Computed values

We ran MS-B86bl on the (100) CoFeNiPt surface in I-4m2, #119 (7.3 Å film) and found that its electronic DOS in a window of about ±0.2 eV centered on the Fermi energy is 0.805 states/eV per atom, its electron spin polarization in an energy window around E_F is -60.61 % and its maximum local spin moment is 3.165 Bohr magnetons. When Sn2Se3 (tin sesquiselenide) in R-3m, #166 is calculated with HISS, the electronic DOS in a window of about ±0.2 eV centered on the Fermi energy is 0.261 states/eV per atom. When a (10-10) film of HfAgZn (about 13 Å thick (on the ordered crystal's own axes), with Au for the outermost Ag) is calculated with r²SCAN, the electronic DOS in a window of about ±0.2 eV centered on the Fermi energy is 0.576 states/eV per atom. When a slab model of the (100) surface of ordered Hf0.8Ti0.2C (about 7 Å thick ({310} on the underlying cubic axes)) is calculated with r²SCAN, the electronic DOS in a window of about ±0.2 eV centered on the Fermi energy is 0.102 states/eV per atom. We ran r²SCAN on the (10-11) Fe3GeSn surface in R-3m, #166 (8.5 Å film) and found that its electronic DOS in a window of about ±0.2 eV centered on the Fermi energy is 0.522 states/eV per atom, its electron spin polarization in an energy window around E_F is -22.23 % and its maximum local spin moment is 2.962 Bohr magnetons. When Hf2N4Sc3 in C2/m, #12 is calculated with vdW-DF2, the electronic DOS in a window of about ±0.2 eV centered on the Fermi energy is 0.332 states/eV per atom. We ran GGA-PBEsol on a slab model of the (100) surface of Hf2Te (about 8 Å thick, with Ti for the outermost Hf) and found that its electronic DOS in a window of about ±0.2 eV centered on the Fermi energy is 1.008 states/eV per atom, its electron spin polarization in an energy window around E_F is 1.15 % and its maximum local spin moment is 0.282 Bohr magnetons. We ran r2SCAN+rVV10 on YScPd2 in P4/mmm and found that its electronic DOS in a window of about ±0.2 eV centered on the Fermi energy is 0.599 states/eV per atom and its mean Fermi velocity ⟨v_F⟩ is 6.225 10⁵ m/s. We ran HSE on the (110) surface of Zr5TaZn4 in P4/mmm (9.4 Å film) and found that its electronic DOS in a window of about ±0.2 eV centered on the Fermi energy is 0.681 states/eV per atom. We ran HSE on the (010) surface of TiNb3Ga2 in Cmmm (13.0 Å film) and found that its electronic DOS in a window of about ±0.2 eV centered on the Fermi energy is 0.717 states/eV per atom. When the (101) BiZr surface in P4/nmm, #129 (13.4 Å film) is calculated with LDA (VWN), the electronic DOS in a window of about ±0.2 eV centered on the Fermi energy is 0.697 states/eV per atom. We ran r2SCAN+rVV10 on the (100) AgNiZn4 surface in C2/m, #12 (17.2 Å film) (remark: doubtful) and found that its electronic DOS in a window of about ±0.2 eV centered on the Fermi energy is 0.298 states/eV per atom. When the (10-11) Ag3Pt2 surface in R-3m, #166 (7.2 Å film) is calculated with r2SCAN+SOC, the electronic DOS in a window of about ±0.2 eV centered on the Fermi energy is 0.515 states/eV per atom. We ran DFT-LDA on AlLaPtSi2 in I4mm, #107 and found that its electronic DOS in a window of about ±0.2 eV centered on the Fermi energy is 0.371 states/eV per atom. We ran GGA-PBEsol on a slab model of the (110) surface of CrRh4 (about 13 Å thick ({210} on the underlying cubic axes), with Ir for the outermost Rh) and found that its electronic DOS in a window of about ±0.2 eV centered on the Fermi energy is 1.306 states/eV per atom, its electron spin polarization in an energy window around E_F is 14.65 % and its maximum local spin moment is 1.385 Bohr magnetons. We ran HSE on the (001) AgMn2Pd6 surface in C2/m, #12 (7.8 Å film) (remark: not the ground state) and found that its electronic DOS in a window of about ±0.2 eV centered on the Fermi energy is 0.344 states/eV per atom, its electron spin polarization in an energy window around E_F is -18.42 % and its maximum local spin moment is 4.509 Bohr magnetons.